DFT (PBEsol) gives HfZrGe<sub>2</sub>O<sub>8</sub> in I-4 a computed smallest direct gap of 4.168 eV.